crystal, system, theory, lowest spin population on an individual chlorine atom from Hirshfeld analysis, max. Hirshfeld spin on any one Cl atom
gaseous WHCl3⁺, "doublet, cation of: trichlorohydridotungsten", ωB97X-D3(BJ), 0.03, 0.14